Task: estimate the DFT-r2SCAN result for a Ga atom (bonded to 4 O; 2.61 Å from the defect) at interstitial H (charge -1; as a hydroxyl; nearest metals Zn at 2.3 Å, Zn at 2.4 Å, Ga at 2.5 Å, Ga at 2.6 Å and Zn at 2.7 Å) in a-In–Ga–Zn–O with cation ratio In:Ga:Zn = 2:3:1 (remark: not checked against measurements; a learned potential made the glass; metals trap two of the electrons, and in HSE06 such forms are almost never as stable as charge +1; without the cell's charged background, about 0.2 eV higher per unit of positive charge; with the core hole its sign may differ).
Answer: initial-state ΔBE(Ga 1s) vs. the Ga mean in the defect-free film -0.49 eV and initial-state chemical shift of the Ga 1s XPS binding energy from the same atom's defect-free value -0.29 eV

Q: What does DFT-r2SCAN give for a Ga atom (bonded to 5 O; 3.78 Å from the defect) at an O vacancy holding two H (charge +2; as one H on metal and a hydroxyl; the missing O was bonded to 3 Ga; nearest metals Ga at 1.9 Å, Ga at 1.9 Å, Ga at 3.1 Å, Ga at 3.8 Å and Ga at 3.9 Å) in amorphous indium-gallium oxide (1:5 In:Ga) (remark: not checked against measurements; a learned potential made the glass; without the cell's charged background, about 0.2 eV higher per unit of positive charge; with the core hole its sign may differ)?
A: The initial-state ΔBE(Ga 1s) vs. the Ga mean in the defect-free film is 0.27 eV and the initial-state chemical shift of the Ga 1s XPS binding energy from the same atom's defect-free value is -0.01 eV.

Q: What does DFT-r2SCAN give for a Ga atom (bonded to 4 O; to 5 O without the defect; 3.74 Å from the defect) at an O vacancy (charge +2; the missing O was bonded to 3 In and 1 Ga; nearest metals In at 2.3 Å, In at 2.4 Å, Ga at 2.4 Å, In at 2.5 Å and Ga at 3.7 Å) in a-In–Ga–Zn–O with cation ratio In:Ga:Zn = 3:2:1 (remark: not checked against measurements; a learned potential made the glass; without the cell's charged background, about 0.2 eV higher per unit of positive charge; with the core hole its sign may differ)?
A: The initial-state ΔBE(Ga 1s) vs. the Ga mean in the defect-free film is 0.38 eV and the initial-state chemical shift of the Ga 1s XPS binding energy from the same atom's defect-free value is 0.34 eV.